Calculated properties

Task: estimate the r²SCAN+rVV10//rev-vdW-DF2 result for MoO2Cl adsorbed on Mo(110) (remark: the same calculation in rev-vdW-DF2 missed its lab check on binding energies; some starts fell apart, so it may be short-lived).
Answer: harmonic Gibbs free energy of adsorption at 10 Pa and 200 °C -4.47 eV, harmonic Gibbs free energy of adsorption at 10 Pa and 300 °C -4.17 eV and harmonic Gibbs free energy of adsorption at 10 Pa and 400 °C -3.88 eV

Task: estimate the optB88-vdW//rev-vdW-DF2 result for adsorbed CH<sub>3</sub>I on silicon-terminated MoSi<sub>2</sub>(10-11) (hexagonal polymorph) (remark: the same calculation in rev-vdW-DF2 missed its lab check on binding energies).
Answer: harmonic Gibbs free energy of adsorption at 10 Pa and 200 °C 0.54 eV, harmonic Gibbs free energy of adsorption at 10 Pa and 300 °C 0.76 eV and harmonic Gibbs free energy of adsorption at 10 Pa and 400 °C 0.97 eV

Task: estimate the optB88-vdW//rev-vdW-DF2 result for CH<sub>2</sub>CO(ads) on Rh(211) (remark: the same calculation in rev-vdW-DF2 missed its lab check on binding energies).
Answer: harmonic Gibbs free energy of adsorption at 10 Pa and 200 °C -0.61 eV, harmonic Gibbs free energy of adsorption at 10 Pa and 300 °C -0.33 eV and harmonic Gibbs free energy of adsorption at 10 Pa and 400 °C -0.05 eV

Task: estimate the optB88-vdW//rev-vdW-DF2 result for Ti(N(CH3)2)3Cp adsorbed on Si-terminated C49-TiSi2(021) (axes a < c < b) (remark: the same calculation in rev-vdW-DF2 missed its lab check on binding energies).
Answer: harmonic Gibbs free energy of adsorption at 10 Pa and 200 °C 0.35 eV, harmonic Gibbs free energy of adsorption at 10 Pa and 300 °C 0.68 eV and harmonic Gibbs free energy of adsorption at 10 Pa and 400 °C 1.02 eV

Q: What does optB88-vdW//rev-vdW-DF2 give for BH2OC(CH3)(CHC(CH3)(O)) adsorbed on Ru(10-11) (remark: the same calculation in rev-vdW-DF2 missed its lab check on binding energies; some starts fell apart, so it may be short-lived)?
A: The harmonic Gibbs free energy of adsorption at 10 Pa and 200 °C is -1.43 eV, the harmonic Gibbs free energy of adsorption at 10 Pa and 300 °C is -1.12 eV and the harmonic Gibbs free energy of adsorption at 10 Pa and 400 °C is -0.82 eV.